First-principles data

Zn4SeS3 in P-43m, Zn-site Be (Be_Zn), ordered alloy; DFT (r2SCAN); Bader charge of the Be atom in charge state 0: 1.67 e